| crystal | case | functional | remark | energy of reaction with all species adsorbed separately [eV] |
|---|---|---|---|---|
| MoH* → Mo* + H* on Mo(110) | - | optB88-vdW//rev-vdW-DF2 | this method puts whole depositions too far uphill | -0.18 |
| CHC(a) → C2(a) + H(a) on the Ru(0001) surface with a preadsorbed fluorine density of 11.8 atoms/nm² | 1.02 nm² of surface per periodic cell | optB88-vdW//rev-vdW-DF2 | not checked against measurements; the layer rearranges into a higher form than its reference, and a lower one may exist | 1.59 |